First-principles data

With PBEsol, we obtain for Zr4BN3 [Pm-3m] an atomic volume of 12.3 Å^3/atom.
With PBEsol, we obtain for As1 Be1 Cs1 [P4/nmm] an atomic volume of 25.4 Å^3/atom.
Calculations on In2 N1 Ni6 [Fm-3m] with HSE06 yield a lowest Γ-point phonon frequency excluding acoustic modes (imaginary reported as negative) of 95.89 cm⁻¹.
With r²SCAN+rVV10, we obtain for Mn1 Ru1 Te4 [P2/m] a formation energy of -0.28 eV/atom.
Calculations on Au4 B1 Mg2 Sc2 [I4/mmm] (fixed Mg2Sc2Ir4B cell) with r²SCAN yield an avg. NN distance r_NN of 2.301 Å and a mean first-shell distance ⟨R⟩ for the Au site of 2.112 Å.
Calculations on N1 Ti1 [P-6m2] with r²SCAN yield a density of states within about 0.2 eV of the Fermi energy of 0.440 states/eV per atom, a mean magnitude of the group velocity on the Fermi surface of 2.944 10⁵ m/s, a spin polarization ratio near the Fermi energy of 39.51 % and a maximum spin magnetic moment on a single atom of 0.531 μ_B.
Calculations on Hg4S3Se [I4/mmm] with HSE06 yield an atomic volume of 21.6 Å^3/atom.
Calculations on As1 Bi1 O1 Sr4 [I4mm] with MACE-MPA-0+D3(BJ) (machine-learned potential) yield a c44 of 21.45 GPa, a Poisson's ratio (Hill) of 0.251, a v_L (polycrystal) of 3.840 km s⁻¹, a speed of sound (shear waves, polycrystal) of 2.214 km s⁻¹ and a θ_D from the mean sound velocity of 238.1 K.